RPBE predicts that Sc2InLaO6 (No. 146) has a formation energy of -2.81 eV per atom.

r2SCAN meta-GGA gives La2ScTiO6 (Pm) a net magnetic moment of 0.10 μB per atom.

PET-OMat-S (machine-learned potential) predicts that InAuP2 (P-4m2) has a lowest optical phonon at the zone centre (negative if imaginary) of 69.55 cm⁻¹.

PBE+D3(BJ) gives Al2SeS (P3m1) a volume of 22.9 Å³ per atom.

LAK predicts that HgAs2O6 (No. 162) has a calculated band gap of 1.55 eV.

DFT (PBE) gives CuAu-ordered Ga2PAs (No. 115) a volume of 22.4 Å³ per atom.

GW (G₀W₀@PBEsol) predicts that SiGe3N4O2 (P1) (+1.6% uniaxial strain along [010]) has a calculated band gap of 4.93 eV.

DFT (PBE) predicts that ZrHfGeSiO8 (No. 82) has a volume of 10.4 Å³ per atom.